Task: estimate the PBEsol result for the (110) surface of pyrite-type RuS2 [Pa-3] (5.9 Å film).
Answer: work function 4.83 eV

Task: estimate the PBEsol result for SrSn2Te3(11-20) [No. 164] (d_slab = 11.3 Å).
Answer: surface energy 0.47 J/m²

Q: What does PBEsol give for FePd5 [No. 65]?
A: The net moment is 0.81 μB per atom.

Task: estimate the PBEsol result for a neutral In vacancy (10-fold site) in Au3In4 [C2/m] (28-atom cell).
Answer: density of states within about 0.4 eV of the Fermi level 0.370 states/eV per atom

Task: estimate the HSE06 result for Ag3SeF2 [No. 71].
Answer: density of states within about 0.4 eV of the Fermi level 0.173 states/eV per atom

Task: estimate the TM result for neutral interstitial Ga (Ga_{i}) in Sr2MgAg4Ga3 [No. 115] (30-site supercell, all Δμ = 0 relative to the elemental phases) (remark: doubtful: it includes the strain energy of another functional's geometry).
Answer: defect formation energy 0.72 eV

Q: What does r²SCAN give for LaIr2GeP(100) [No. 129] (d_slab = 8.3 Å)?
A: The work function is 3.92 eV.

Q: What does r²SCAN give for SrMnRhGe2(100) [No. 119] (d_slab = 8.2 Å)?
A: The net moment is 0.67 μB per atom.

Q: What does MACE-MPA-0 (machine-learned potential) give for RbZnP [No. 187]?
A: The shear modulus (Hill average) is 21.87 GPa, the Young's modulus (Hill average) is 54.59 GPa, the elastic constant C11 is 97.96 GPa, the elastic constant C12 is 37.56 GPa, the elastic constant C13 is 12.44 GPa and the elastic constant C33 is 42.43 GPa.

Q: What does PBEsol give for ScAsS(100) [No. 129] (d_slab = 9.1 Å)?
A: The surface energy is 1.05 J/m².

Task: estimate the r2SCAN+D3(BJ) result for Pb substituting for Ga (site 1 of 3) in InGa3TeS3 [P3m1] (1 in 12).
Answer: calculated widest gap near the Fermi level 0.395 eV and calculated gap between filled and empty levels 0.000 eV

Q: What does GAM give for a neutral missing Ba atom (V_{Ba}) (10-fold site) in Ba2ZnS3 [No. 62] (calculated in a cell of 48 atoms) (remark: doubtful: the moment doesn't fit the electron count, so bands are partly filled on this k-mesh)?
A: The net spin moment of the cell is 1.856 μB and the largest spin moment on one atom is 0.156 μB.

Task: estimate the HISS result for CrWN2(11-20) [No. 160] (d_slab = 7.1 Å) (remark: not the ground state; doubtful: this k-mesh is coarse for a metal).
Answer: work function 4.26 eV

Q: What does MACE-MPA-0 (machine-learned potential) give for a neutral O vacancy (next to 1 Nb and 1 Ta) in Sr2TaNbO6 [P4/mmm] (30-atom cell, from the pure elements)?
A: The defect formation energy is 5.43 eV.

Q: What does r²SCAN give for neutral Li in an interstitial position (Li_{i}) in CsMnO6At [No. 149] (calculated in a cell of 27 atoms)?
A: The largest shift of a host atom is 0.335 Å.

Q: What does HSE06 give for Ni at the Co position (Ni_{Co}) in RuCo2PtAl4 [No. 12] (substituted fraction x = 1/8)?
A: The density of states within about 0.4 eV of the Fermi level is 0.197 states/eV per atom.